{"compound": "Mo(110) (clean surface)", "system": "reaction MoO2Cl2 → MoO2Cl* + Cl* at a full inhibitor layer of acetic acid (bound by AcOH → C2H3O* + O* + ½ H2; 3.9 per nm²), less one molecule per cell,, 1.54 nm² cell", "method": "r2SCAN+rVV10", "qB(reacting Cl, TS) from Bader charge analysis [e]": -0.60}